DFT results

At the B2GP-PLYP-D3(BJ)//ωB97X-D3(BJ) level, the gas-phase dissociative electron attachment e⁻ + ZnMe(vinyl) → ZnMe + C2H3⁻ (remark: not checked against measurements) shows a thermodynamic energy threshold E_thr at 0 K of 2.86 eV.
At the transition-state theory on PBE0-D3(BJ)//ωB97M-V level, the gas-phase reaction ZnI2 + H2O → ZnI(OH) + HI (remark: not checked against measurements; the saddle lies below the separated products; the barrier from the reactants' complex may be much higher) shows a log10(k_obs/s⁻¹) under pseudo-first-order conditions, 100 Pa co-reactant, 200 °C of -5.5, a log10(k_obs/s⁻¹) under pseudo-first-order conditions, 100 Pa co-reactant, 300 °C of -3.8 and a log10(k_obs/s⁻¹) under pseudo-first-order conditions, 100 Pa co-reactant, 400 °C of -2.6.
According to optB88-vdW//rev-vdW-DF2, Cu(acac)2 adsorbed on the Cu(111) surface (acac: acetylacetonate) (remark: the same calculation in rev-vdW-DF2 missed its lab check) has an energy of adsorption (negative = exothermic) of -1.80 eV and a formation energy (reference phases: Cu(s), CH4(g), H2O(g), H2(g)) of 9.72 eV.
At the ωB97M-V//ωB97X-D3(BJ) level, the gas-phase dissociation TiCl3(NEt2)⁺ → TiCl2(NEt2)⁺ (rearranged) + Cl (remark: not checked against measurements; the ion is at best metastable) shows an E_diss at 0 K of 2.86 eV.
According to r²SCAN with semicore states, an O atom (bonded to 4 In at 2.10 to 2.32 Å) in amorphous In-Ga-Zn oxide (In:Ga:Zn = 10:1:1) (defect-free, quenched sample 2) (remark: such values missed their lab check; a learned potential made the glass) has a NQCC C_Q for ¹⁷O of -1.00 MHz.
According to ωB97X-D3(BJ), the reactant complex of the gas-phase ligand exchange Rh(cod)Cp + AlH3 → RhH(cod) + AlH2Cp (singlet; cod: 1,5-cyclooctadiene) has a Rh–C distance (bond broken in the reaction) of 2.20 Å, a Mayer bond order of the reaction's scissile Rh–C bond of 2.03, an Al–H distance (bond broken in the reaction) of 1.61 Å, a Mayer bond order of the reaction's scissile Al–H bond of 0.92, a Rh–H distance (bond formed in the reaction) of 3.41 Å and a Mayer bond order of the new Rh–H bond made by the reaction of 0.04.
At the DD-r²SCAN level, B on Mg's site next to N on O's site in MgO (space group Fm-3m) (in its lowest form at each charge) (remark: not checked against measurements) shows a V_rel (q = -2, E_F = VBM) of 15.7 Å3, a relaxation volume ΔV_rel of the -2 charge state, Fermi energy at the conduction band edge of -5.1 Å3, a minimum dE_f/dε over defect orientations for biaxial tensile strain in the (001) plane, q = -2, E_F at the VBM of -355 meV/%, a max. slope of formation energy vs. (001) biaxial tensile strain across orientational variants of the defect, q = -2, E_F = VBM of -193 meV/%, a minimum ∂E_form/∂ε over orientations, uniaxial tension along [110] with lateral relaxation, charge state -2, Fermi level at E_v of -167 meV/% and a max. dE_f/dε over orientations (uniaxial stress ∥ [110], tensile ε > 0, q = -2, E_F = E_VBM) of -91 meV/%.
At the LAK + Boltzmann transport with a constant mean free path level, AgBi6S9 (space group C2/m, monoclinic) (r2SCAN structure, axes b < a < c) (remark: the same calculation in r2SCAN missed its lab check; without dispersion, so weakly bound layers or chains may lie too far apart; a component's sign depends on the scattering that is assumed; so anisotropic that a polycrystal's value can lie far from the mean; numerically unsure, as it hardly conducts in one direction) shows an ordinary R_H at 295 K (low-field limit, directional average, negative if electron-like) of -53.3 ×10⁻¹⁰ m³/C.
At the PBEsol ΔSCF on r²SCAN+rVV10 geometries level, a surface Rh atom (bonded to 9 Rh, and to O of the adsorbate; 0.1 Å above the adsorbate-free surface's top heavy atom; one of 3 alike) beside adsorbed atomic O on bare Rh(111) (coverage 1.01 per nm²) shows a Rh 3d5/2 core-level binding energy relative to E_F (calibrated against one experimental peak) of 307.08 eV and a Rh 3d5/2 binding energy shift relative to the substrate peak of -0.14 eV.
At the r²SCAN+rVV10 level, the reaction MoO2Cl2 → MoO2Cl* + Cl* at a full inhibitor layer of (dimethylamino)trimethylsilane (bound by SiMe3(NMe2) → SiC4H12N* + CH3*; 0.9 per nm²) on bare amorphous Al2O3 surface (1.11 nm² cell) (remark: one patch of a glass that a learned potential made) shows a Bader charge on the reacting O atom in the transition state of -1.48 e, a Bader charge on the reacting Al atom in the transition state of 2.57 e, a Bader charge on the reacting Mo atom in the transition state of 2.68 e and a Bader charge on the reacting Cl atom in the transition state of -0.81 e.
According to B2GP-PLYP-D3(BJ)//ωB97X-D3(BJ), dissociative electron capture by gaseous IrO2H to give Ir(O)H + O⁻ (remark: not checked against measurements) has a thermodynamic energy threshold E_thr at 0 K of 4.88 eV.
According to harmonic transition-state theory on r²SCAN+rVV10//rev-vdW-DF2, SiOCH(CH2N(CH3)2)(CH3)* + H* formation from SiHOCH(CH2N(CH3)2)(CH3)* on (100)-oriented, nickel-terminated δ-Ni2Si (axes chosen so that b < a < c) (remark: the same calculation in rev-vdW-DF2 missed its lab check on barriers; no saddle, as the path falls straight to the products) has a lg(k_fwd/s⁻¹) at 200 °C of 12.6, a lg(k_fwd/s⁻¹) at 300 °C of 12.7, a lg(k_fwd/s⁻¹) at 400 °C of 12.8 and a log₁₀(k_−1/s⁻¹), reverse step, per site with θ = 1 for each reacting adsorbate, T = 300 °C of 10.2.